Calculated properties

[HSE06] MgMoN2 [P63/mmc], +3% biaxial strain in the (10-10) plane: calculated bandgap energy = 1.30 eV
[BLYP] CuSbS [Pnma], on the lattice of CuSbSe: calculated bandgap energy = 0.00 eV
[HSE06+D3] GaCl₂I [C2/m]: calculated bandgap energy = 4.15 eV
[PBEsol] double perovskite Sr₂AlNbO₆: calculated bandgap energy = 3.05 eV